amorphous WO3 with 4.1 OH per nm² (a model of tungsten's native oxide), reaction O-H* + hexyne → O-(hexyne·H)* (hexyne = 3-hexyne), 1.46 nm² cell, gas at 10 Pa by transition-state theory on rev-vdW-DF2//r²SCAN+rVV10 (remark: this method missed its lab check on sticking probabilities; one patch of a glass that a learned potential made; the product can fall back, so it assumes a further step that takes 1 s) → log10 of the net rate per site in s⁻¹, ignoring competing reactions (150 °C) -2.3, log10 of the net rate per site in s⁻¹, ignoring competing reactions (250 °C) -2.0, log10 of the net rate per site in s⁻¹, ignoring competing reactions (350 °C) -2.1, log10 of the net rate per site in s⁻¹, ignoring competing reactions (450 °C) -3.6
clean ruthenium (0001) surface, reaction HfCp(NMe2)3 → C11H22HfN3* + H* (by C-H scission; HfCp(NMe2)3 = (cyclopentadienyl)tris(dimethylamido)hafnium) at a full inhibitor layer of 3-hexyne (bound by hexyne → C6H9* + ½ H2; 3.2 per nm²), less one molecule per cell,, 1.57 nm² surface unit cell, gas-phase pressure of 10 Pa by transition-state theory on optB88-vdW//r²SCAN+rVV10 (remark: not checked against measurements; assumes that the H is carried off; with estimated vibrations) → log10 of the net rate per site in s⁻¹, ignoring competing reactions (150 °C) -8.9, log10 of the net rate per site in s⁻¹, ignoring competing reactions (250 °C) -8.5, log10 of the net rate per site in s⁻¹, ignoring competing reactions (350 °C) -8.3
NH2/NH-terminated amorphous Si3N4 (4.3 NH2/nm², 4.3 NH/nm²), reaction [C6H4N3]* + Ru(tmm)(CO)3 → [C6H4N3]Ru(tmm)(CO)2* + CO (Ru(tmm)(CO)3 = tricarbonyl(trimethylenemethane)ruthenium) at a full inhibitor layer of benzotriazole (bound by benzotriazole + NH2* → C6H4N3* + NH3; 3.4 per nm²), 1.16 nm² surface unit cell, gas-phase pressure of 10 Pa by transition-state theory on rev-vdW-DF2//r²SCAN+rVV10 (remark: not checked against measurements; from a constrained structure, not a true saddle; its edge-sharing tetrahedra may be unusually reactive; one patch of a glass that a learned potential made; the final products' energy is unknown; the slab has a lower form; with estimated vibrations) → log10 of the net rate per site in s⁻¹, ignoring competing reactions (150 °C) -44.0, log10 of the net rate per site in s⁻¹, ignoring competing reactions (250 °C) -35.6, log10 of the net rate per site in s⁻¹, ignoring competing reactions (350 °C) -29.9
amorphous SiO2 surface with an OH density of 4.1 nm⁻², reaction O-H* + MoO2Cl2 → O-MoO2Cl* + HCl at a full inhibitor layer of butylphosphonic acid (bound by BuPO3H2 + OH* → PC4H10O3* + H2O; 3.4 per nm²), 1.45 nm² surface unit cell, gas-phase pressure of 10 Pa by transition-state theory on ωB97M-V//r²SCAN+rVV10 (remark: not checked against measurements; an unconfirmed saddle; one patch of a glass that a learned potential made; the separated products may be too high; the slab has a lower form; with estimated vibrations) → log10 of the net rate per site in s⁻¹, ignoring competing reactions (250 °C) -11.3, log10 of the net rate per site in s⁻¹, ignoring competing reactions (400 °C) -8.9, log10 of the net rate per site in s⁻¹, ignoring competing reactions (550 °C) -7.3
amorphous HfO2 surface with an OH density of 6.7 nm⁻², reaction [C4H4N]* + Hf(NMe2)4 → NMe2* + [C4H4N]Hf(NMe2)3 (Hf(NMe2)4 = tetrakis(dimethylamido)hafnium) at a full inhibitor layer of pyrrole (bound by pyrrole + OH* → C4H4N* + H2O; 3.3 per nm²), 1.19 nm² surface unit cell, gas-phase pressure of 10 Pa by transition-state theory on ωB97M-V//r²SCAN+rVV10 (remark: not checked against measurements; from a constrained structure, not a true saddle; in the adsorbed product the ligand only bridges to the surface; one patch of a glass that a learned potential made; other bonds change too; the constraint may raise the top; with estimated vibrations) → log10 of the net rate per site in s⁻¹, ignoring competing reactions (150 °C) -11.4, log10 of the net rate per site in s⁻¹, ignoring competing reactions (250 °C) -10.6, log10 of the net rate per site in s⁻¹, ignoring competing reactions (350 °C) -10.1
amorphous Al2O3 surface with an OH density of 7.2 nm⁻², reaction MoOF4 → MoOF3* + F* at a full inhibitor layer of bis(dimethylamino)dimethylsilane (bound by SiMe2(NMe2)2 + H* → SiC4H12N* + C2H7N; 1.8 per nm²), 1.11 nm² surface unit cell, gas-phase pressure of 10 Pa by transition-state theory on r²SCAN+rVV10 (remark: not checked against measurements; from a constrained structure, not a true saddle; one patch of a glass that a learned potential made; the product can fall back, so it assumes a further step that takes 1 s; the slab has a lower form; the top may be a constrained point on the way into the layer; with estimated vibrations) → log10 of the net rate per site in s⁻¹, ignoring competing reactions (250 °C) 0.7, log10 of the net rate per site in s⁻¹, ignoring competing reactions (400 °C) -2.4, log10 of the net rate per site in s⁻¹, ignoring competing reactions (550 °C) -4.5
amorphous TiO2 with 4.1 OH per nm², carrying the product of O-H* + MoF6 → O-MoF5* + HF (with that O pulled off the surface in the product's settled form), reaction MoOF5* + H2 → MoHOF4* + HF, 1.46 nm² surface unit cell, gas-phase pressure of 10 Pa by transition-state theory on HSE06-D3(BJ)//r²SCAN+rVV10 (remark: not checked against measurements; one patch of a glass that a learned potential made; the adsorbed and transition states count from slightly different forms of the surface; the precursor's own reaction is doubtful; the reference surface relaxed to a lower form; the surface rearranged as it relaxed) → log10 of the net rate per site in s⁻¹, ignoring competing reactions (150 °C) -16.2, log10 of the net rate per site in s⁻¹, ignoring competing reactions (250 °C) -12.6, log10 of the net rate per site in s⁻¹, ignoring competing reactions (350 °C) -10.1, log10 of the net rate per site in s⁻¹, ignoring competing reactions (450 °C) -8.3
TiN(100) (clean surface), reaction [C6H6N]* + Mo(NtBu)2(NMe2)2 → NMe2* + [C6H6N]Mo(NtBu)2(NMe2) (Mo(NtBu)2(NMe2)2 = bis(tert-butylimido)bis(dimethylamido)molybdenum) at a full inhibitor layer of aniline (bound by aniline → C6H6N* + ½ H2; 4.5 per nm²), 1.78 nm² surface unit cell, gas-phase pressure of 10 Pa by transition-state theory on rev-vdW-DF2//r²SCAN+rVV10 (remark: not checked against measurements; from a constrained structure, not a true saddle; its electronic state is in doubt; the final products' energy is unknown; with estimated vibrations) → log10 of the net rate per site in s⁻¹, ignoring competing reactions (150 °C) -74.1, log10 of the net rate per site in s⁻¹, ignoring competing reactions (250 °C) -61.3, log10 of the net rate per site in s⁻¹, ignoring competing reactions (350 °C) -52.6